Simulation summary

GaBP2 (R3m) (+1.5% uniaxial strain along [1-100]) was studied in PBEsol on HSE06 bands + spin-orbit coupling (remark: doubtful), where its 300 K mobility of holes averaged over directions perpendicular to the stress equals 875.3 cm²/Vs.